| formula | symmetry | functional | remark | total magnetic moment per atom [Bohr magnetons per atom] |
|---|---|---|---|---|
| orthorhombic CeNiGa2 | Cmcm, orthorhombic | r²SCAN | the magnetic order is undecided | 0.26 |
| cubic AcAlO3 | Pm-3m, cubic | r²SCAN | - | 0.00 |
| triclinic TlEr3(C2O4)2(HPO3)4·8H2O | P1, triclinic | r²SCAN | 4f moments left out | 0.00 |
| monoclinic ZnMoO4 (zinc molybdate) | P2/c, monoclinic | r²SCAN | - | 0.00 |
| orthorhombic AgCuZnCl4 | Cmcm, orthorhombic | r²SCAN | - | 0.00 |
| monoclinic Y(SH)S | P21/m, monoclinic | r²SCAN | - | 0.00 |
| LaCu5 | Cmcm | r²SCAN | - | 0.00 |
| rhombohedral ThNF (thorium nitride fluoride) | R-3m, rhombohedral | vdW-DF3-opt2 | - | 0.00 |